We ran DFT (PBEsol) on a neutral Cu interstitial in In5GaP2Sb4 (Cm) (24-atom cell, from the pure elements) (remark: doubtful: it relaxed to a cell whose proportions differ from the given one's by over 8%) and found that its formation energy is 1.25 eV.
We ran r2SCAN meta-GGA on neutral V_Ge (site 6 of 9) in ordered Ge0.5625Si0.4375 (Pmm2, No. 25) (32-atom simulation cell, Ge-rich chemical potentials) (remark: doubtful: a label or description may not fit the structure that was computed) and found that its formation energy is 2.87 eV.
When a neutral Al-on-Sc antisite in ScAuAl (P-62c) (36-atom cell, from the pure elements) is calculated with MACE-MPA-0 (machine-learned potential) (remark: doubtful), the formation energy is 1.29 eV.
We ran MACE-MPA-0 (machine-learned potential) on neutral C_i in MnPd14Ti (P4/mmm, No. 123) (supercell size: 32 atoms, reference: pure elements) and found that its formation energy is 0.43 eV.
We ran MACE-MPA-0 (machine-learned potential) on neutral Pt_Al in AlMgPt2 (P4/mmm, No. 123) (supercell size: 32 atoms, reference: pure elements) and found that its formation energy is 1.89 eV.
When neutral Y_Fe in CFe2Si2Y2 (C2/m, No. 12) (supercell size: 28 atoms, reference: pure elements) is calculated with PET-OMat-S (machine-learned potential), the formation energy is 4.07 eV.
When neutral V_Cd (next to 4 Se) in Cd2SSe4Zn3 (R3m, No. 160) (supercell size: 30 atoms, reference: pure elements) is calculated with SevenNet-0 (machine-learned potential), the formation energy is 2.26 eV.
We ran BEEF-vdW on neutral V_Zn in Al6FeZn2 (P-62m, No. 189) (supercell size: 27 atoms, reference: pure elements) and found that its formation energy is 1.05 eV.
When neutral V_Sc (site 1 of 3) in InN6Sc3Y2 (Pm, No. 6) (supercell size: 24 atoms, reference: pure elements) is calculated with LAK (remark: doubtful: it includes the strain energy of another functional's geometry), the formation energy is 9.11 eV.
When a neutral S vacancy (site 4 of 10) in Hf3ZrTaS10 (P3m1) (45-atom cell, from the pure elements) is calculated with PET-OMat-S (machine-learned potential) (remark: doubtful: it includes the strain energy of another functional's geometry), the formation energy is 2.33 eV.
When a neutral Pd-on-Sb antisite (9-fold site) in SrPd6Sb4 (P-6m2) (33-atom cell, from the pure elements) is calculated with DFT (PBEsol), the formation energy is 2.09 eV.
We ran r2SCAN+D3(BJ) on neutral V_Sn (site 2 of 2) in HfS8Sn2Zr (P2/m, No. 10) (supercell size: 24 atoms, reference: pure elements) and found that its formation energy is 4.83 eV.
When a neutral Ga-on-Co antisite in Fe3Co4Ga (P4/mmm) (32-atom cell, from the pure elements) is calculated with DFT (PBEsol), the formation energy is 0.56 eV.
When neutral V_Ta in Al4Co2TaTi (Pmm2, No. 25) (supercell size: 32 atoms, reference: pure elements) is calculated with DFT (PBEsol), the formation energy is 1.28 eV.
When neutral V_Ca in AgCa2Ge3Zn4 (P-4m2, No. 115) (supercell size: 30 atoms, reference: pure elements) is calculated with DFT (PBEsol), the formation energy is 2.98 eV.
When neutral V_Sb (site 2 of 3) in CaPd3Sb4Sr2 (P-4m2, No. 115) (supercell size: 30 atoms, reference: pure elements) is calculated with r2SCAN meta-GGA, the formation energy is 0.86 eV.
We ran r2SCAN meta-GGA on neutral V_C (site 3 of 4) in C3Ta2Ti (P-3m1, No. 164) (supercell size: 48 atoms, reference: pure elements) and found that its formation energy is 1.10 eV.
We ran DFT (PBEsol) on neutral Sb_B (site 2 of 2) in B2Ga2InSb5 (Cm, No. 8) (supercell size: 30 atoms, reference: pure elements) and found that its formation energy is -0.58 eV.
When neutral V_O (site 3 of 3) in Cs3MnO3 (P1, No. 1) (supercell size: 28 atoms, reference: pure elements) is calculated with DFT (PBEsol), the formation energy is 4.27 eV.
We ran DFT (PBEsol) on neutral V_Hf in HfSe (P63/mmc, No. 194) (36-atom simulation cell, Se-rich chemical potentials) and found that its formation energy is -1.25 eV.
We ran SCAN on a neutral S-on-Se antisite in Y4Se3S (Pm-3m) (32-atom cell, from the pure elements) (remark: doubtful: it includes the strain energy of another functional's geometry) and found that its formation energy is -0.66 eV.
We ran AM05 on neutral V_N (next to 2 Hf, 1 Ti and 3 Zr) in HfN6TiZr4 (Pm, No. 6) (supercell size: 24 atoms, reference: pure elements) (remark: doubtful: it includes the strain energy of another functional's geometry) and found that its formation energy is 3.64 eV.
We ran r2SCAN meta-GGA on neutral V_W in CoTi2W (P4/mmm, No. 123) (supercell size: 32 atoms, reference: pure elements) and found that its formation energy is 2.16 eV.
When neutral Al_Zn in AlGaSe3TeZn (P1, No. 1) (supercell size: 35 atoms, reference: pure elements) is calculated with DFT (PBEsol), the formation energy is 0.91 eV.